SCAN+rVV10 gives Mo2V2C3 [R3m] (remark: doubtful: it includes the strain energy of another functional's geometry) an E_form of -0.3 eV/atom.